First-principles data

TlTh₂Te₆ in Immm by PBEsol => enthalpy of formation -0.91 eV per atom
BaMgI₄ in P4/nbm by r²SCAN+rVV10 => enthalpy of formation -1.59 eV per atom
TlAuTe₂ in P2/m by r2SCAN => enthalpy of formation -0.17 eV per atom
Sr₂FeRuO₆ in I4/m by r2SCAN => enthalpy of formation -2.22 eV per atom